Calculations on the reaction C2H4(g) → C2H4* (addition to dangling bonds; one C atom bonds to each site) at neighbouring atoms of two dimers in one row (bare Ge and bare Ge) on clean silicon (001) surface with a 2×1 reconstruction (surface cell area 2.36 nm²) with transition-state theory on rev-vdW-DF2//r2SCAN+rVV10 (remark: r2SCAN+rVV10 missed its lab check on barriers; a state with two lone dangling bonds may have a lower, spin-polarized form) yield a log10 of the rate of crossing the barrier in s⁻¹ (from the gas at 1 Torr, per free site, 400 °C) of 4.0, a log10 of the rate of crossing the barrier in s⁻¹ (from the gas at 1 Torr, per free site, 600 °C) of 3.6, a log10 of the rate of crossing the barrier in s⁻¹ (from the gas at 1 Torr, per free site, 800 °C) of 3.4, a log10 of the rate of crossing the barrier in s⁻¹ (from the gas at 1 Torr, per free site, 1000 °C) of 3.2, a log10 of the rate constant of crossing the barrier in s⁻¹ (from the adsorbed state, 400 °C) of 10.9 and a log10 of the rate constant of crossing the barrier in s⁻¹ (from the adsorbed state, 600 °C) of 11.2.